Simulation summary

formula & space group & theory & result \\
\hline
La$_{2}$Y$_{2}$Ru & C2/m & r2SCAN meta-GGA & free-carrier plasma frequency 2.12 eV; rms Fermi velocity ⟨v_F²⟩^(1/2) 2.47 ×10⁵ m/s; product of electrical resistivity ρ and carrier mean free path λ 28.7 ×10⁻¹⁶ Ω m²; lowest plasma frequency ω$_{p}$ 1.79 eV; max. plasma freq. 2.39 eV; best-axis ρλ 22.4 ×10⁻¹⁶ Ω m² \\
Li$_{2}$B$_{3}$O$_{4}$F$_{3}$ & P2$_{1}$2$_{1}$2$_{1}$ & r2SCAN meta-GGA & Pugh's ductility index (B/G) 1.78; longitudinal wave velocity 5.30 km/s; v$_{t}$ 3.00 km/s; mean acoustic wave velocity 3.34 km/s; Debye temperature (Θ$_{D}$) 449 K; κ$_{ph}$,min 1.3 W/(m·K) \\
TlGa$_{3}$Cl$_{8}$ & C2/m & r2SCAN+rVV10 & thallium 6s occupation number per atom 2.0; occupied Tl 6s band centre relative to the VBM -2.95 eV; thallium 6p occupation number per atom 0.6; gallium 4s occupation number per atom 1.2; occupied Ga 4s band centre relative to the VBM -4.58 eV; gallium 4p occupation number per atom 1.2 \\
Cs$_{2}$TaCl$_{4}$F$_{2}$ & C2/m & r2SCAN+rVV10 & fluorine 2p occupation number per atom 5.5; occupied F 2p band centre relative to the VBM -6.73 eV \\
MnSn$_{2}$SbS$_{5}$ & Cmc2$_{1}$ & r2SCAN+rVV10 & average Bader charge of Mn 1.20 e; average Bader charge of Sn 1.05 e; average Bader charge of Sb 1.30 e; average Bader charge of S -0.92 e \\
Zr$_{3}$Ru$_{2}$In & P4/mmm & r2SCAN meta-GGA & partial DOS of Zr 4d states at E$_{F}$ per eV and Zr atom 0.52; partial DOS of Ru 4d states at E$_{F}$ per eV and Ru atom 0.24; partial DOS of In 5s states at E$_{F}$ per eV and In atom 0.017; partial DOS of In 5p states at E$_{F}$ per eV and In atom 0.21 \\
calcium acid pyrophosphate & C2/c & r2SCAN meta-GGA & electron effective mass m$_{n}$* (density of states) 0.53 m_0; conduction-band effective DOS at 300 K 9.7e+18 per cm³; gap to the next-higher conduction band 1.25 eV; hole effective mass 5.5 m_0; density of states effective mass of holes 11 m_0; effective density of states in the valence band at 300 K 8.7e+20 per cm³ \\
CaZrPt$_{2}$ & P4/mmm & r2SCAN meta-GGA & average Bader charge of Ca 1.38 e; average Bader charge of Zr 1.84 e; average Bader charge of Pt -1.61 e \\
RbNa$_{2}$AsO$_{4}$ & I-42m & HSE06 hybrid DFT & calculated band gap 5.46 eV \\
AgRuO4 & P-1 & r2SCAN shifted to the HSE06 gap & refractive index n (λ → ∞) 3.67; electronic part of the relative permittivity (ε$_{el}$) 13.5; 589 nm refractive index 2.74; birefringence in the long-wavelength limit 1.075; birefringence value (Δn) at λ = 589 nm 1.837; direct absorption onset at α = 1 μm⁻¹ 1.31 eV \\
Sc$_{2}$AgZn$_{3}$ & Fmmm & r2SCAN meta-GGA & imaginary part of the interband dielectric function at 0.5 eV 61; imaginary part of the interband dielectric function at 0.75 eV 45; imaginary part of the interband dielectric function at 1 eV 26; imaginary part of the interband dielectric function at 1.25 eV 19; imaginary part of the interband dielectric function at 1.5 eV 20; imaginary part of the interband dielectric function at 2 eV 11 \\
Y$_{4}$SnSbSe$_{2}$ & P2/m & r2SCAN+rVV10 & elastic stiffness constant C$_{44}$ 56.1 GPa; elastic stiffness constant C$_{55}$ 57.4 GPa; elastic stiffness constant C$_{66}$ 46.9 GPa; elastic stiffness constant C$_{15}$ -20.1 GPa; elastic stiffness constant C$_{25}$ 18.2 GPa; elastic stiffness constant C$_{35}$ 3.4 GPa \\
Cs$_{2}$Li$_{2}$GeS$_{4}$ & P-1 & r2SCAN+rVV10 & mean atomic volume 26.5 Å3/atom \\
SrPtSb & P-6m2 & r2SCAN+rVV10 & bare conduction-electron plasma energy E$_{p}$ 4.53 eV; smallest eigenvalue of the unscreened plasma frequency tensor 0.92 eV; lowest plasmon energy ħω_pl 3.30 eV; optical transparency window width ΔE above the plasmon 0.00 eV; −ε$_{1}$/ε$_{2}$ at 633 nm 0.77; solar-weighted absorptance of an optically thick sample 50 % \\
FeNiPt3 & C2/c & r2SCAN meta-GGA & N(E$_{F}$) 0.80 per eV per atom \\
ZrTi$_{2}$InC & P4/mmm & r2SCAN meta-GGA & Zr local moment 0.07 μB; Ti local moment 0.28 μB; In local moment -0.03 μB; C local moment -0.04 μB \\